formula	space group	method	remark	highest zone-center phonon [cm⁻¹]
Cd3Zn3SSe5	P3m1	PET-OMat-S+D3(BJ) (machine-learned potential)	without LO-TO splitting	289